| crystal | symmetry | case | theory | result |
|---|---|---|---|---|
| cubic Al1 Cu2 Ti1 | #225 | - | DFT-r2SCAN | computed bandgap energy 0.0 eV |
| rhombohedral Ba3 O9 Te2 | #167 | potassium at the barium position | the study of a defect (r2SCAN, against HSE06's band edges, with one trapped carrier's self-interaction removed) | dopant defect formation energy with EF at the centre of the gap 0.77 eV |